Simulation summary

According to r2SCAN ΔSCF on r2SCAN+rVV10 geometries, a surface Mo atom (bonded to 10 Mo, and to N of the adsorbate; 0.2 Å above the adsorbate-free surface's top heavy atom; one of 3 alike) beside intact adsorbed Zr(NEtMe)4 on bare Mo(110) (coverage 0.65 per nm²) (remark: its lab check passed, but had no case like this) has a Mo 3d5/2 core-level binding energy relative to E_F (calibrated against one experimental peak) of 227.78 eV, a XPS chemical shift of Mo 3d5/2 from the substrate component of -0.12 eV, an initial-state term of ΔE_B(Mo 3d5/2) relative to the substrate line of 0.00 eV and a Mo 3d5/2 final-state shift vs. the substrate line of -0.12 eV.